DFT results

LaTaSi3, (11-20) film, about 9 Å thick (on the ordered crystal's own axes), with Ge for the outermost Si by HISS -> work function 4.4 eV
Sr2Ta2O7(110) surface (space group C2/m), t_film = 16.7 Å by hybrid DFT (HSE06) -> ionization energy 7.1 eV
Cs2Hg3Ge2S8(001) surface (space group P-1), t_film = 8.5 Å by DFT (r2SCAN) -> mean distance to the nearest neighbour 2.409 Å, distance between the film's outermost nuclei 7.940 Å, shortest distance between two atoms 2.107 Å
AgGeAsO5 (space group C2/c), neutral V_O defect (site 2 of 3), supercell size: 32 atoms by hybrid DFT (HSE06) -> computed widest gap near the Fermi level 2.658 eV, computed gap between filled and empty levels 2.658 eV
Hf5TiZr2O2 (space group I4/mmm) by DFT (r2SCAN) -> volume 18 Å³/atom
RbMgH2F (space group P4/mmm), neutral V_Mg defect, 40-atom supercell, elemental reference states by DFT (r2SCAN) -> formation energy 6.6 eV
NiAu4Cu5(101) surface (space group P4/mmm), t_film = 11.0 Å by BEEF-vdW (remark: doubtful) -> density of states within about 0.2 eV of the Fermi level 0.504 states/eV per atom
V6MnIn (space group Pm-3), neutral Vac_Mn defect, 32-atom supercell, elemental reference states by MACE-MPA-0 (machine-learned potential) -> formation energy 3.2 eV
wurtzite InN (space group P63mc) by SCAN (remark: doubtful: the gap is so narrow that the bands may be crossed or inverted) -> computed band gap 0.0 eV; vs expt.: band gap 0.69 eV
SrCaNF (space group R3m), S substituting for F, 1 in 13 by DFT (PBEsol) -> computed widest gap near the Fermi level 1.916 eV, computed gap between filled and empty levels 0.000 eV
K2Li2HfSe4 (space group C2/m), (010) surface, 8.0 Å film by DFT (r2SCAN) -> electron affinity 2.4 eV
KMnF3(100) surface (space group P21/m), t_film = 8.8 Å by DFT (PBEsol) (remark: not the ground state) -> ionization energy 3.8 eV